First-principles data

## Y in place of Zr paired with a vacancy of O at the 180° domain wall on (010) in polar orthorhombic (Pca21) ZrO2, with the tetragonal pattern reversed and the polar layers in register, which is locally Pbca, charge +1, defect at (0, 0, 0) and (0.25, -0.25, 0.25) of the non-polar parent's cell, 3-fold O site, one defect per 54 Å² of wall
r²SCAN+rVV10 results
shortest yttrium bond at the most stable domain-wall position: 2.12 Å
q$_{Bader}$(Y) at the most stable domain-wall site: 2.22 e
minimum Y bond length in the lower-energy domain: 2.12 Å
net atomic charge of Y from Bader analysis, preferred domain: 2.22 e

## Y in place of Hf paired with a vacancy of O at the 180° domain wall on (010) in polar orthorhombic (Pca21) Hf0.5Zr0.5O2, with the tetragonal pattern reversed and the polar layers in register, which is locally Pbca, cations ordered in planes that alternate along c, charge +1, defect at (0, 0, 0) and (-0.25, -0.25, -0.25) of the non-polar parent's cell, 3-fold O site, one defect per 53 Å² of wall
r²SCAN+rVV10 results
shortest yttrium bond at the most stable domain-wall position: 2.23 Å
q$_{Bader}$(Y) at the most stable domain-wall site: 2.27 e
minimum Y bond length in the lower-energy domain: 2.23 Å
net atomic charge of Y from Bader analysis, preferred domain: 2.27 e

## Y in place of Hf paired with a vacancy of O at the head-to-tail 90° domain wall on (011) in polar orthorhombic (Pca21) HfO2, a twin that exchanges b and c, by the operation (a,c,b), charge +1, defect at (0.5, 0, 0.5) and (0.25, -0.25, 0.75) of the non-polar parent's cell, 3-fold O site, one defect per 74 Å² of wall
r²SCAN+rVV10 results
shortest yttrium bond at the most stable domain-wall position: 2.17 Å
q$_{Bader}$(Y) at the most stable domain-wall site: 2.24 e
minimum Y bond length in the lower-energy domain: 2.12 Å
net atomic charge of Y from Bader analysis, preferred domain: 2.22 e

## Y on the Al site at the 180° domain boundary on the (21$\bar{3}$0) plane in wurtzite AlN, IDB* wall with kinks 2½ cells apart that move as it steps, under -2% biaxial strain transverse to the polar axis, one defect of charge 0 per 81 Å² of wall
r²SCAN+rVV10 results
shortest yttrium bond at the most stable domain-wall position: 2.14 Å
q$_{Bader}$(Y) at the most stable domain-wall site: 1.95 e
minimum Y bond length in the lower-energy domain: 2.14 Å
net atomic charge of Y from Bader analysis, preferred domain: 1.95 e